Compound & Symmetry & Case & Theory & Remark & Formation energy [eV] \\
\hline
yttrium scandium indium nitride (YSc$_{3}$In$_{2}$N$_{6}$) & No. 10 & neutral Sc antisite on the In site (Sc$_{\mathrm{In}}$), pure-element reservoirs, 24-atom supercell & AM05 & doubtful: it includes the strain energy of another functional's geometry & -4.60 \\
HfZr2Pd4As4 & P1 & neutral Zr interstitial, 33-atom cell, from the pure elements & r²SCAN & - & -1.63 \\
Pt$_{4}$SSe$_{5}$Te$_{2}$ & No. 6 & neutral vacancy on the Pt sublattice (V$_{\mathrm{Pt}}$) (next to 1 S, 3 Se and 2 Te), pure-element reservoirs, 24-atom supercell & MACE-MPA-0 (machine-learned potential) & doubtful: it includes the strain energy of another functional's geometry & 2.32 \\
Ni-Cu-Al compound Ni$_{3}$Cu$_{2}$Al & No. 147 & neutral H at an interstitial site (H$_{\mathrm{i}}$), pure-element reservoirs, 36-atom supercell & PET-OMat-S (machine-learned potential) & - & -0.41 \\
Ca-Ir-Sn compound CaIrSn & No. 157 & neutral vacancy on the Sn sublattice (V$_{\mathrm{Sn}}$), pure-element reservoirs, 27-atom supercell & PET-OMat-S (machine-learned potential) & - & 2.32 \\
Y$_{2}$Pt$_{4}$GeSi$_{3}$ & No. 115 & neutral Y antisite on the Pt site (Y$_{\mathrm{Pt}}$) (site 1 of 3), pure-element reservoirs, 30-atom supercell & r²SCAN & - & 1.87 \\
Ca3MgIn12 & P4/mmm & neutral In vacancy (site 3 of 5), 32-atom cell, from the pure elements & PET-MAD-S 1.6 (machine-learned potential) & - & 0.69 \\
Be$_{2}$Zn$_{4}$SSe$_{5}$ & No. 156 & neutral Se antisite on the S site (Se$_{\mathrm{S}}$), pure-element reservoirs, 48-atom supercell & r²SCAN & - & 0.43 \\
thallium lead hafnium sulfide (Tl$_{2}$PbHfS$_{4}$) & No. 15 & neutral interstitial S (S$_{\mathrm{i}}$), pure-element reservoirs, 32-atom supercell & PBEsol & - & 1.17 \\
BaIn2Sb & P4mm & neutral Sb-on-In antisite, 32-atom cell, from the pure elements & HSE06 & doubtful: it includes the strain energy of another functional's geometry & 0.66 \\
Hf-Fe-Sn compound Hf$_{2}$Fe$_{3}$Sn & No. 194 & neutral Sn antisite on the Hf site (Sn$_{\mathrm{Hf}}$), pure-element reservoirs, 36-atom supercell & PBEsol & - & 1.16 \\
calcium palladium nickel boride (CaPdNi$_{3}$B) & No. 191 & neutral vacancy on the Pd sublattice (V$_{\mathrm{Pd}}$), pure-element reservoirs, 36-atom supercell & HSE06 & doubtful: it includes the strain energy of another functional's geometry & 1.69 \\
BaCu$_{2}$GeS$_{3}$Se & No. 1 & neutral vacancy on the Se sublattice (V$_{\mathrm{Se}}$), pure-element reservoirs, 32-atom supercell & rev-vdW-DF2 & doubtful: it includes the strain energy of another functional's geometry & 1.26 \\
Hf-Zr compound HfZr$_{2}$ & No. 191 & neutral Zr antisite on the Hf site (Zr$_{\mathrm{Hf}}$), supercell of 36 atoms, under zirconium-rich conditions & N12 & doubtful: it includes the strain energy of another functional's geometry & -0.10 \\
In$_{2}$Al$_{2}$PSb$_{3}$ & No. 115 & neutral Sb antisite on the P site (Sb$_{\mathrm{P}}$), pure-element reservoirs, 32-atom supercell & PBEsol & - & 0.21 \\
lanthanum copper gallium germanide (La$_{2}$Cu$_{3}$Ga$_{4}$Ge) & No. 115 & neutral vacancy on the Cu sublattice (V$_{\mathrm{Cu}}$) (4-fold site), pure-element reservoirs, 40-atom supercell & PET-OMat-S (machine-learned potential) & - & 0.59 \\